Computed values

monoclinic Zr6C3N2 (space group C2/m), point defect V_{C}^0 (site 1 of 2), supercell size: 33 atoms, reference: pure elements by PET-OMat-S (machine-learned potential) => formation enthalpy 2.37 eV
monoclinic CuCdAlS3 (space group Cm), point defect Cd_{Al}^0, supercell size: 36 atoms, reference: pure elements by HSE (remark: doubtful: it includes the strain energy of another functional's geometry) => formation enthalpy 2.53 eV
Sn3TeSe3 (space group P21/m), neutral Se-on-Sn antisite (next to 4 Se and 2 Te), 28-atom cell, from the pure elements by r²SCAN => formation enthalpy 1.07 eV
monoclinic Y6AsSe5 (space group C2/m), point defect O_{i}^0, supercell size: 36 atoms, reference: pure elements by MACE-MPA-0 (machine-learned potential) => formation enthalpy -4.05 eV
As2Se3 (space group C2/m), neutral As vacancy (3-fold site), 30-atom cell, As-rich by PBEsol+D3 (remark: doubtful: it includes the strain energy of another functional's geometry) => formation enthalpy 2.30 eV
cubic V4AlSe8 (space group F-43m), point defect Al_{i}^0, supercell size: 26 atoms, reference: pure elements by r²SCAN (remark: doubtful: the cells may be in different spin or electronic states, so their differences needn't come from the stated change) => formation enthalpy 0.24 eV
cubic Nb3Mo (space group Fm-3m), point defect V_{Mo}^0, 32-atom supercell, Mo-rich conditions by PET-MAD-S 1.6 (machine-learned potential) => formation enthalpy 2.78 eV
tetragonal Sr2Ni4AlGe3 (space group P-4m2), point defect V_{Ge}^0 (4-fold site), supercell size: 30 atoms, reference: pure elements by PET-OMat-S (machine-learned potential) => formation enthalpy 2.38 eV
tetragonal Sc3Ru2Ir (space group P4/mmm), point defect Ir_{Sc}^0 (next to 8 Ru), supercell size: 24 atoms, reference: pure elements by GGA-PBEsol (remark: doubtful) => formation enthalpy 1.03 eV
orthorhombic Pd5Sn (space group Cmmm), point defect V_{Pd}^0 (site 1 of 3), 36-atom supercell, Pd-rich conditions by MS-PBEl (remark: doubtful: it includes the strain energy of another functional's geometry) => formation enthalpy 0.89 eV
rhombohedral Sc7NiI12 (space group R-3), point defect V_{Sc}^0 (10-fold site), supercell size: 40 atoms, reference: pure elements by r²SCAN+rVV10 (remark: doubtful: it includes the strain energy of another functional's geometry) => formation enthalpy 2.31 eV
monoclinic Hf5TiN5 (space group C2/m), point defect V_{N}^0 (site 3 of 3), supercell size: 33 atoms, reference: pure elements by PET-OMat-S (machine-learned potential) => formation enthalpy 3.35 eV
SnPt3S4Se4 (space group Cm), neutral Se vacancy (site 4 of 4), 36-atom cell, from the pure elements by HSE06+D3(BJ) (remark: doubtful: it includes the strain energy of another functional's geometry) => formation enthalpy 3.09 eV
W2S2SeTe (space group P3m1), neutral S vacancy (site 3 of 4), 36-atom cell, from the pure elements by LDA (remark: doubtful: it includes the strain energy of another functional's geometry) => formation enthalpy 3.97 eV
monoclinic ZrCu7Al5 (space group Cm), point defect V_{Al}^0 (next to 4 Al, 6 Cu and 2 Zr), supercell size: 26 atoms, reference: pure elements by LDA (remark: doubtful: it includes the strain energy of another functional's geometry) => formation enthalpy 2.59 eV
cubic AgCr4AlS8 (space group F-43m), point defect V_{Cr}^0, supercell size: 28 atoms, reference: pure elements by HSE (remark: not the ground state; doubtful: it includes the strain energy of another functional's geometry) => formation enthalpy 5.70 eV
Hf3Co2Ga4 (space group P3), neutral Ga-on-Hf antisite, 27-atom cell, from the pure elements by rev-vdW-DF2 (remark: doubtful: it includes the strain energy of another functional's geometry) => formation enthalpy 1.80 eV
monoclinic SnGe5Si8 (space group Cm), point defect V_{Ge}^0 (next to 3 Si and 1 Sn), supercell size: 42 atoms, reference: pure elements by GGA-PBEsol => formation enthalpy 1.73 eV
tetragonal HfV2Ga4 (space group I4/mmm), point defect v_{Ga}^0, supercell size: 28 atoms, reference: pure elements by HSE (remark: doubtful: it includes the strain energy of another functional's geometry) => formation enthalpy 2.47 eV
monoclinic VMo2NbS8 (space group Cm), point defect v_{Mo}^0 (site 2 of 2), supercell size: 24 atoms, reference: pure elements by rVV10 (remark: doubtful: the cell, or its vacuum, may be too small for this result) => formation enthalpy 4.48 eV
GeSiO4 (space group Pmmm), neutral O vacancy (next to 3 Si), 48-atom cell, from the pure elements by GGA-PBEsol => formation enthalpy 6.45 eV
AgIn2 (space group Fm-3m), neutral In-on-Ag antisite, 24-atom cell, In-rich by r²SCAN (remark: doubtful) => formation enthalpy 0.12 eV
orthorhombic Y6Zn5Al (space group Cmmm), point defect V_{Zn}^0 (site 3 of 3), supercell size: 36 atoms, reference: pure elements by r²SCAN => formation enthalpy 1.44 eV
orthorhombic WPt (space group Amm2), point defect Pt_{W}^0 (next to 8 Pt and 4 W), 36-atom supercell, Pt-rich conditions by r²SCAN+SOC (remark: doubtful: it includes the strain energy of another functional's geometry) => formation enthalpy 0.33 eV
InGa2TeSe2 (space group P3m1), neutral Ga vacancy (next to 1 In and 3 Te), 48-atom cell, from the pure elements by rVV10 => formation enthalpy 1.97 eV
trigonal NbVI6 (space group P-31m), point defect v_{I}^0, supercell size: 24 atoms, reference: pure elements by HSE06+D3(BJ) (remark: doubtful: it includes the strain energy of another functional's geometry) => formation enthalpy 2.58 eV
tetragonal CoNi3Cu4 (space group P4mm), point defect V_{Co}^0, supercell size: 32 atoms, reference: pure elements by r²SCAN => formation enthalpy 1.38 eV
SrCaZn2As3 (space group P-1), neutral As vacancy (7-fold site), 28-atom cell, from the pure elements by r²SCAN => formation enthalpy 3.15 eV
Mn4GeS8 (space group R-3m), neutral S vacancy (3-fold site), 26-atom cell, from the pure elements by PET-OMat-S (machine-learned potential) => formation enthalpy 1.15 eV
hexagonal Ca5Mg (space group P-6m2), point defect Mg_{Ca}^0 (site 2 of 3), 24-atom supercell, Mg-rich conditions by GGA-PBEsol => formation enthalpy 0.03 eV
rhombohedral Ba3Cr2S6 (space group R-3c), point defect V_{Ba}^0, supercell size: 44 atoms, reference: pure elements by HSE (remark: not the ground state; doubtful: it includes the strain energy of another functional's geometry) => formation enthalpy 6.85 eV
hexagonal SnZnSe2 (space group P63mc), point defect V_{Sn}^0, supercell size: 32 atoms, reference: pure elements by PET-MAD-S 1.6+D3(BJ) (machine-learned potential) => formation enthalpy 2.03 eV